Simulation summary

crystal & symmetry & case & functional & remark & result \\
\hline
HfN & #225 & interstitial carbon diffusion, at the energy minimum C displaces one N atom and sits on its lattice site & RPBE + harmonic transition-state theory on rescaled r2SCAN geometries and vibrations & not checked against measurements; most of the impurity would be trapped at vacancies, so a measured diffusivity would be lower; reaching this path from the most stable site may cost more & log₁₀[D(100 °C)/(m² s⁻¹)] -37.7; log₁₀[D(400 °C)/(m² s⁻¹)] -24.0; log₁₀[D(800 °C)/(m² s⁻¹)] -17.7; activation energy for diffusion from the Arrhenius slope at 400 °C 2.26 eV; base-10 logarithm of the Arrhenius prefactor for diffusion in m²/s at 400 °C -7.1 \\
TiSi & Pnma & Br migration by the interstitial mechanism, at rest Br takes a site of Si and pushes that atom out, in the fastest direction, along [010] & r2SCAN + harmonic transition-state theory & not checked against measurements; the lowest interstitial has a host atom off its site, which may take a high barrier to reach; in the undisturbed crystal it would dissolve less, bind to vacancies more strongly and perhaps move faster; the small cell strains the interstitial, raising its energy; the small cell strains the saddle, raising its energy; one saddle of the network is mostly a move of host atoms, with an assumed prefactor; most of the impurity would be trapped at vacancies, so a measured diffusivity would be lower; reaching this path from the most stable site may cost more & log₁₀[D(100 °C)/(m² s⁻¹)] -27.1; log₁₀[D(400 °C)/(m² s⁻¹)] -18.2; log₁₀[D(800 °C)/(m² s⁻¹)] -14.1; activation energy for diffusion from the Arrhenius slope at 400 °C 1.48 eV; base-10 logarithm of the Arrhenius prefactor for diffusion in m²/s at 400 °C -7.1 \\
MoP & #187 & interstitial oxygen diffusion, slowest diffusion direction, almost isotropic & r2SCAN + harmonic transition-state theory & not checked against measurements & log₁₀[D(100 °C)/(m² s⁻¹)] -37.3; log₁₀[D(400 °C)/(m² s⁻¹)] -23.2; log₁₀[D(800 °C)/(m² s⁻¹)] -16.6; activation energy for diffusion from the Arrhenius slope at 400 °C 2.35 eV; base-10 logarithm of the Arrhenius prefactor for diffusion in m²/s at 400 °C -5.6 \\
one carbon atom introduced into the amorphous Ta50N32O18 structure & - & averaged over the simulated samples, no tunneling contribution & PBEsol + harmonic transition-state theory on rescaled r2SCAN geometries and vibrations & not checked against measurements; a most stable site has a host atom moved to another place, and a lower one may have been missed; a cell of the glass isn't fully settled; the settled glass's own saddles weren't calculated, which makes the barrier unsure; leaves out a cell with no converged saddle; for H in metallic glasses such barriers are mostly above the measured ones; a learned potential made the glass; may be off by several orders of magnitude & common logarithm of the diffusion coefficient D (m² s⁻¹) at 25 °C -68.1; common logarithm of the diffusion coefficient D (m² s⁻¹) at 100 °C -55.7; common logarithm of the diffusion coefficient D (m² s⁻¹) at 400 °C -33.7 \\
Ru & #194 & interstitial sulfur diffusion, along [001], the slowest diffusion direction & r2SCAN+rVV10 + harmonic transition-state theory on rescaled r2SCAN geometries and vibrations & not checked against measurements; the small cell strains the interstitial, raising its energy; the small cell strains the saddle, raising its energy; most of the impurity would be trapped at vacancies, so a measured diffusivity would be lower & log₁₀[D(100 °C)/(m² s⁻¹)] -21.1; log₁₀[D(400 °C)/(m² s⁻¹)] -14.6; log₁₀[D(800 °C)/(m² s⁻¹)] -11.5; activation energy for diffusion from the Arrhenius slope at 400 °C 1.09 eV; base-10 logarithm of the Arrhenius prefactor for diffusion in m²/s at 400 °C -6.4 \\
MoC & #187 & interstitial fluorine diffusion, migration through the C site with F kicking out its occupant, in the [001] direction of maximum diffusivity & PBEsol + harmonic transition-state theory on rescaled r2SCAN geometries and vibrations & not checked against measurements; most of the impurity would be trapped at vacancies, so a measured diffusivity would be lower & log₁₀[D(100 °C)/(m² s⁻¹)] -42.0; log₁₀[D(400 °C)/(m² s⁻¹)] -26.2; log₁₀[D(800 °C)/(m² s⁻¹)] -18.8; activation energy for diffusion from the Arrhenius slope at 400 °C 2.62 eV; base-10 logarithm of the Arrhenius prefactor for diffusion in m²/s at 400 °C -6.5 \\
Ta & #136 & interstitial sulfur diffusion, direction of minimum diffusivity, lying in the (001) plane & r2SCAN + harmonic transition-state theory & not checked against measurements & log₁₀[D(100 °C)/(m² s⁻¹)] -21.5; log₁₀[D(400 °C)/(m² s⁻¹)] -14.5; log₁₀[D(800 °C)/(m² s⁻¹)] -11.3; activation energy for diffusion from the Arrhenius slope at 400 °C 1.16 eV; base-10 logarithm of the Arrhenius prefactor for diffusion in m²/s at 400 °C -5.8 \\
TiAl3 & I4/mmm & I migration by the interstitial mechanism, at rest I takes a site of Al and pushes that atom out, in the fastest direction, nearly isotropic & r2SCAN+rVV10 + harmonic transition-state theory on rescaled r2SCAN geometries and vibrations & not checked against measurements; the lowest interstitial has a host atom off its site, which may take a high barrier to reach; a lower, broken-up form of the interstitial isn't counted; the small cell strains the saddle, raising its energy; one saddle of the network is mostly a move of host atoms, with an assumed prefactor; a lower path may have been missed; most of the impurity would be trapped at vacancies, so a measured diffusivity would be lower; reaching this path from the most stable site may cost more & log₁₀[D(100 °C)/(m² s⁻¹)] -38.7; log₁₀[D(400 °C)/(m² s⁻¹)] -24.5; log₁₀[D(800 °C)/(m² s⁻¹)] -18.0; activation energy for diffusion from the Arrhenius slope at 400 °C 2.35 eV; base-10 logarithm of the Arrhenius prefactor for diffusion in m²/s at 400 °C -6.9 \\
CoSi2 & #225 & interstitial phosphorus diffusion, at the energy minimum P displaces one Co atom and sits on its lattice site & PBEsol + harmonic transition-state theory on rescaled r2SCAN geometries and vibrations & not checked against measurements; most of the impurity would be trapped at vacancies, so a measured diffusivity would be lower; reaching this path from the most stable site may cost more & log₁₀[D(100 °C)/(m² s⁻¹)] -42.1; log₁₀[D(400 °C)/(m² s⁻¹)] -26.3; log₁₀[D(800 °C)/(m² s⁻¹)] -18.9; activation energy for diffusion from the Arrhenius slope at 400 °C 2.64 eV; base-10 logarithm of the Arrhenius prefactor for diffusion in m²/s at 400 °C -6.5 \\
TaN & P-62m & F migration by the interstitial mechanism, on the way F takes a site of N and pushes that atom out, in the slowest direction, nearly isotropic & r2SCAN+rVV10 + harmonic transition-state theory on rescaled r2SCAN geometries and vibrations & not checked against measurements; a lower path may have been missed & log₁₀[D(100 °C)/(m² s⁻¹)] -67.8; log₁₀[D(400 °C)/(m² s⁻¹)] -40.2; log₁₀[D(800 °C)/(m² s⁻¹)] -27.4; activation energy for diffusion from the Arrhenius slope at 400 °C 4.59 eV; base-10 logarithm of the Arrhenius prefactor for diffusion in m²/s at 400 °C -5.8 \\
Ti3SiC2 & P63/mmc & H migration by the interstitial mechanism, no tunneling, in the slowest direction, along [001] & r2SCAN+rVV10 + harmonic transition-state theory on rescaled r2SCAN geometries and vibrations & not checked against measurements & log₁₀[D(100 °C)/(m² s⁻¹)] -24.5; log₁₀[D(400 °C)/(m² s⁻¹)] -16.0; log₁₀[D(800 °C)/(m² s⁻¹)] -12.3; activation energy for diffusion from the Arrhenius slope at 400 °C 1.38 eV; base-10 logarithm of the Arrhenius prefactor for diffusion in m²/s at 400 °C -5.7 \\
an extra Cl atom in amorphous W4N & - & mean over cells, no tunneling & r2SCAN + harmonic transition-state theory & not checked against measurements; a most stable site has a host atom moved to another place, and a lower one may have been missed; an unconverged hop may be higher; mostly host atoms move at a saddle, so the prefactor is poor; for H in metallic glasses such barriers are mostly above the measured ones; a learned potential made the glass; may be off by several orders of magnitude & common logarithm of the diffusion coefficient D (m² s⁻¹) at 25 °C -60.8; common logarithm of the diffusion coefficient D (m² s⁻¹) at 100 °C -49.9; common logarithm of the diffusion coefficient D (m² s⁻¹) at 400 °C -30.8 \\
TiAl & #123 & interstitial chlorine diffusion, in the direction of most rapid transport, [001] & RPBE + harmonic transition-state theory on rescaled r2SCAN geometries and vibrations & not checked against measurements; run without spin, though r2SCAN would give the crystal moments; most of the impurity would be trapped at vacancies, so a measured diffusivity would be lower & log₁₀[D(100 °C)/(m² s⁻¹)] -26.6; log₁₀[D(400 °C)/(m² s⁻¹)] -17.2; log₁₀[D(800 °C)/(m² s⁻¹)] -12.9; activation energy for diffusion from the Arrhenius slope at 400 °C 1.55 eV; base-10 logarithm of the Arrhenius prefactor for diffusion in m²/s at 400 °C -5.6 \\
IrO2 & #136 & interstitial sulfur diffusion, S replacing O at rest, the O atom expelled, slowest in-plane direction of (001) & r2SCAN+rVV10 + harmonic transition-state theory on rescaled r2SCAN geometries and vibrations & not checked against measurements; most of the impurity would be trapped at vacancies, so a measured diffusivity would be lower & log₁₀[D(100 °C)/(m² s⁻¹)] -36.9; log₁₀[D(400 °C)/(m² s⁻¹)] -23.0; log₁₀[D(800 °C)/(m² s⁻¹)] -16.6; activation energy for diffusion from the Arrhenius slope at 400 °C 2.30 eV; base-10 logarithm of the Arrhenius prefactor for diffusion in m²/s at 400 °C -5.8 \\
TaSi2 & P6222 & C migration by the interstitial mechanism, in the slowest direction, within the (001) plane & r2SCAN + harmonic transition-state theory & not checked against measurements; most of the impurity would be trapped at vacancies, so a measured diffusivity would be lower & log₁₀[D(100 °C)/(m² s⁻¹)] -17.1; log₁₀[D(400 °C)/(m² s⁻¹)] -12.2; log₁₀[D(800 °C)/(m² s⁻¹)] -9.9; activation energy for diffusion from the Arrhenius slope at 400 °C 0.83 eV; base-10 logarithm of the Arrhenius prefactor for diffusion in m²/s at 400 °C -6.0 \\
Mo2C & #60 & interstitial sulfur diffusion, kick-out configuration with S in place of C at the energy minimum, transport along the fastest axis [001] & PBEsol + harmonic transition-state theory on rescaled r2SCAN geometries and vibrations & not checked against measurements; the lowest interstitial has a host atom off its site, which may take a high barrier to reach; in the undisturbed crystal it would dissolve less, bind to vacancies more strongly and perhaps move faster; one saddle of the network is mostly a move of host atoms, with an assumed prefactor; most of the impurity would be trapped at vacancies, so a measured diffusivity would be lower; reaching this path from the most stable site may cost more & log₁₀[D(100 °C)/(m² s⁻¹)] -23.9; log₁₀[D(400 °C)/(m² s⁻¹)] -16.3; log₁₀[D(800 °C)/(m² s⁻¹)] -12.8; activation energy for diffusion from the Arrhenius slope at 400 °C 1.26 eV; base-10 logarithm of the Arrhenius prefactor for diffusion in m²/s at 400 °C -6.9 \\